HfSn3S4Se4 (Cm) by rVV10 (remark: doubtful: the gap is so narrow that the bands may be inverted) → electron band mass 0.42 m₀
HfSeH2 (R-3m), sheet, 3 layers by rev-vdW-DF2 → electron band mass 0.60 m₀
Ag4 Ga4 S5 Se3 (#1) by AK13 → electron band mass 0.27 m₀
H2 I1 La1 (#164), atomically thin sheet, 2-layer slab by r2SCAN+D3(BJ)+SOC → electron band mass 1.19 m₀